Simulation summary

AlMn2As3 (#187), on the lattice of Sc2AlAs3 by DFT (PBEsol) -> average nearest-neighbour interatomic distance 2.679 Å, mean Mn-site bond distance (CN = 6) 2.655 Å